| compound | space group | case | theory | remark | calculated band gap Eg [eV] | expt. |
|---|---|---|---|---|---|---|
| lead(II) metasilicate | Pm-3m | (001) in-plane biaxial strain of -1.5% | DFT (LDA) | - | 1.53 | - |
| RbK2LaCl6 | R3 | uniaxial strain ∥ [0001]: +3% | rev-vdW-DF2 | - | 4.63 | - |
| Ba2ZnCd3Ge4 | C222 | at the lattice parameters of Ba2MgCd3Ge4 | r2SCAN+SOC | - | 0.00 | - |
| Hf2GaN | P63/mmc | +1.5% uniaxial strain along [1-100], other dimensions held | HISS | - | 0.00 | - |
| CoRh3O8 | R-3m | - | vdW-DF-cx | - | 0.00 | - |
| B2CSe | I-42d | - | sX-LDA | - | 1.28 | - |
| V2Co | I4/mcm | - | hybrid DFT (HSE06) | - | 0.00 | - |
| Sc2GeO5 | Cmc21 | - | hybrid DFT (HSE06) | - | 5.33 | - |
| CrFe4 | I4/mmm | - | DFT (r2SCAN) | doubtful | 0.00 | - |
| YNiAuZn | R3m | at the lattice parameters of YNiCuZn | vdW-DF-C09 | - | 0.00 | - |
| IrPd3Cu4 | P4/mmm | - | DFT-PBEsol | - | 0.00 | - |
| magnesium orthogermanate | Fd-3m | - | hybrid DFT (HSE06) | - | 5.21 | Mg2GeO4 (spinel, Fd-3m): optical gap 5.1 eV (film, spectroscopic ellipsometry) |
| LiHgBr3 | C2/m | -1% biaxial strain in the (001) plane | sX-LDA | - | 2.71 | - |
| SnSi2Ge2 | Cm | - | DFT-PBEsol | - | 0.18 | - |
| BaSrAsI | R3m | (11-20) in-plane biaxial strain of +1.6% | vdW-DF2 | - | 1.41 | - |
| CdZn5SSe5 | Cm | sheared by +2.4% between the [001] and [010] axes | optB88-vdW+U | - | 1.35 | - |
| PtPd2 | P-3m1 | - | HSE12s | - | 0.00 | - |
| bismuth(III) arsenate | Pbcn | - | DFT-PBEsol | - | 2.98 | - |
| Hf2ScN | P63/mmc | uniaxial strain ∥ [11-20]: +1.2% | TASK | - | 0.00 | - |
| Ni5Al3 | Cmmm | (100) in-plane biaxial strain of +1% | LDA (VWN) | - | 0.00 | - |
| NbNi | P21/m | on the lattice of MoNi | hybrid DFT (HSE06) | - | 0.00 | - |
| HfZrMo2 | P4/mmm | - | OFR2 | - | 0.00 | - |
| Ca5VO6 | C2/m | uniaxial ε_[010] = +2%, ε⊥ = 0 | hybrid DFT (HSE06) | not the ground state | 2.82 | - |
| Pb3CdSnS5 | R3m | - | DFT-PBEsol | - | 0.21 | - |